The reaction Mo(cht)(CO)3 → Mo(cht)(CO)2* + CO (Mo(cht)(CO)3 = tricarbonyl(cycloheptatriene)molybdenum) on amorphous SiO$_2$ surface with an OH density of 4.1 nm⁻² (A = 1.45 nm² per cell) was studied in optB88-vdW//r2SCAN+rVV10 (remark: not checked against measurements; one patch of a glass that a learned potential made; the slab has a lower form), where its reaction energy with the products still adsorbed, referenced to the separated reactants equals 0.31 eV, its reaction energy from the separated reactants to the separated products equals 0.49 eV and its by-product desorption energy equals 0.18 eV.
Within ωB97M-V//r2SCAN+rVV10, the reaction O-H* + Ru(tmm)(CO)3 → O-Ru(CO)3(tmm·H)* (Ru(tmm)(CO)3 = tricarbonyl(trimethylenemethane)ruthenium) at a full inhibitor layer of (dimethylamino)trimethylsilane (bound by SiMe3(NMe2) + H* → SiC3H9* + C2H7N; 2.0 per nm²) on β-Si$_3$N$_4$(0001) with 6.0 × 10¹⁴ cm⁻² OH and 6.0 × 10¹⁴ cm⁻² NH (A = 1.50 nm² per cell) (remark: not checked against measurements; the slab has a lower form) is found to have a reaction energy with the products still adsorbed, referenced to the separated reactants of 1.35 eV.
The reaction O-H* + Ru(C6H6)(chd) → O-Ru(chd)(C6H6·H)* (Ru(C6H6)(chd) = (benzene)(1,3-cyclohexadiene)ruthenium) on amorphous Al$_2$O$_3$ surface with an OH density of 7.2 nm⁻² (A = 1.11 nm² per cell) was studied in optB88-vdW//r2SCAN+rVV10 (remark: not checked against measurements; one patch of a glass that a learned potential made; the slab has a lower form), where its reaction energy with the products still adsorbed and the surface annealed, referenced to the separated reactants equals -0.40 eV.
the splitting of Si$_3$H$_8$* into SiH$_3$SiH$_2$* and SiH$_3$* on the TaSi$_2$(10-12) surface with silicon as the outermost layer was studied in RPBE//rev-vdW-DF2 (remark: not checked against measurements), where its reaction energy with each species adsorbed separately equals -0.95 eV.
The reaction O-H* + Ru(EtCp)(NC4H4) → O-Ru(EtCp)* + pyrrole (Ru(EtCp)(NC4H4) = (ethylcyclopentadienyl)(pyrrolyl)ruthenium) on OH-terminated a-MoO$_3$ (4.1 OH/nm²) as a model for molybdenum native oxide (A = 1.46 nm² per cell) was studied in HSE06-D3(BJ)//r2SCAN+rVV10 (remark: not checked against measurements; one patch of a glass that a learned potential made), where its reaction energy from the separated reactants to the separated products equals -0.76 eV.
CH$_2$N(C)CHC* → CH$_2$NC* + CHC* on Ni-terminated δ-Ni$_2$Si(100) (lattice parameters b < a < c) was studied in RPBE//rev-vdW-DF2 (remark: not checked against measurements), where its reaction energy with each species adsorbed separately equals -0.80 eV.
the surface reaction HI_ads + O_ads → OH_ads + I_ads on Cu(111) was studied in rev-vdW-DF2 (remark: not checked against measurements), where its reaction energy with each species adsorbed separately equals -2.16 eV.
Within r2SCAN+rVV10//rev-vdW-DF2, the ligand dissociation step (cyclo[C(CHCH$_3$)CHCHCHCH])Ir(CHD)(ad) → cyclo[C(CHCH$_3$)CHCHCHCH](ad) + Ir(CHD)(ad) on the (111) facet of Ir (chd: 1,3-cyclohexadiene) (remark: this method puts whole depositions too far uphill) is found to have a reaction energy with each species adsorbed separately of -0.48 eV.
the surface reaction H$_2$_ads + Cl_ads → HCl_ads + H_ads on W(110) was studied in r2SCAN+rVV10//rev-vdW-DF2 (remark: not checked against measurements), where its reaction energy with each species adsorbed separately equals 1.43 eV.
Within RPBE//rev-vdW-DF2, the loss of one Cl from adsorbed cyclopentadienyltitanium trichloride to AlCl2* producing CpTiCl2* and AlCl3* on Al-terminated γ-TiAl(110) (remark: this method puts whole depositions too far uphill; may include the slab's own magnetism) is found to have a reaction energy with each species adsorbed separately of -0.50 eV.
Within r2SCAN+rVV10//rev-vdW-DF2, the reaction Al(CH3CH(CH2)CH3)(Cp)* → Al(CH3CH(CH2)CH3)* + (Cp)* on Al-terminated Al3Ta(110) (remark: this method puts whole depositions too far uphill) is found to have a reaction energy with each species adsorbed separately of 0.13 eV.
Within RPBE//rev-vdW-DF2, the reaction CH2C(CH2)CH2O* + O* → CH2C(CH2)CHO* + OH* on Ru(10-11) (remark: not checked against measurements) is found to have a reaction energy with each species adsorbed separately of 0.14 eV.
Within rev-vdW-DF2, CH$_3$CCHC(CH)O* + O* → CH$_3$CCHC(C)O* + OH* on Mo(321) (remark: not checked against measurements) is found to have a reaction energy with each species adsorbed separately of 0.16 eV.
the dissociation of adsorbed TiF$_3$ into adsorbed TiF$_2$ and F on the N/Ti-terminated TiN(100) surface was studied in RPBE//rev-vdW-DF2 (remark: this method puts whole depositions too far uphill), where its reaction energy with each species adsorbed separately equals 0.45 eV.
the dissociation of adsorbed HCN into adsorbed CH and N on the Co/Si-terminated CoSi$_2$(110) surface was studied in RPBE//rev-vdW-DF2 (remark: not checked against measurements), where its reaction energy with each species adsorbed separately equals -0.14 eV.
The reaction [C2H5O]* + MoO2Cl2 → Cl* + [C2H5O]MoO2Cl at a full inhibitor layer of ethanol (bound by EtOH + OH* → C2H5O* + H2O; 4.1 per nm²) on amorphous TiO2 with 4.1 OH per nm² (1.46 nm² cell) was studied in optB88-vdW//r2SCAN+rVV10 (remark: not checked against measurements; one patch of a glass that a learned potential made), where its reaction energy from the separated reactants to the separated products equals 0.06 eV.